DFT results

crystal & case & functional & remark & p-orbital spin population in the atom's PAW sphere [electrons] \\
\hline
monoclinic ZrO2 & pair made of a Sc atom occupying a Zr lattice site and H in an interstitial position, charge +1, spin 1/2, about C1 symmetry, nucleus: O with 3 Zr at 2.06 to 2.17 Å, 2.8 Å from the atom with the most spin & HSE06 & a lower, rearranged state exists & 0.023 \\